DFT results

ZrI4O12 in P4/n by r²SCAN+rVV10 => electron eff. mass (ab plane) 0.89 m0, electron mass parallel to the c-axis 3.0 m0
GaInCu2Se4 in I-42m by DFT-r2SCAN => electron eff. mass (ab plane) 0.048 m0, electron mass parallel to the c-axis 0.056 m0